## GaN(0001), with OH on three in four of the top Ga atoms and H2O on the rest, recoil ejection of Ga(OH) from the surface, kick along the outward normal to the group Ga(OH) as a whole, which has 3 Ga-N bonds to the surface and whose Ga lies 2.34 Å below the highest atom, 1.05 nm² cell at 0 K, one trajectory after a recoil of 11.01 eV
r2SCAN molecular dynamics results
largest displacement in the slab (as the Ga(OH) comes clear): 0.79 Å

## bare TiN(100) modified by 2:1 O-for-N replacement (5.6/nm²), recoil ejection of TiO from the surface, TiO (bridging ligands included) given a 13.95 eV kick normal to and out of the surface, 3 Ti-N, 2 Ti-O and 1 O-Ti bonds to the surface, Ti lying 1.77 Å below the top atom, 0.71 nm² lateral cell, 0 K, one MD run
r2SCAN molecular dynamics results
largest displacement in the slab (as the TiO comes clear): 0.51 Å

## AlN(0001) with θ(F) = 3/4 ML, 1 ML being one per top Al, recoil ejection of AlF2 from the surface, AlF2 (bridging ligands included) given a 18.94 eV kick normal to and out of the surface, 3 Al-N and 2 F-Al bonds to the surface, Al lying 1.69 Å below the top atom, 1.00 nm² lateral cell, 0 K, one MD run
r2SCAN molecular dynamics results
largest displacement in the slab (as the AlF2 comes clear): 2.41 Å

## initially clean Al(111) with 3.6 Br atoms added per nm², recoil ejection of AlBr from the surface, outward-normal kick to the whole AlBr group incl. shared ligands, 9 Al-Al and 1 Br-Al bonds to the surface, Al 2.66 Å below the highest atom, 0.83 nm² cell, 0 K, single trajectory at 3.212 eV recoil
r2SCAN molecular dynamics results
largest displacement in the slab (as the AlBr comes clear): 0.44 Å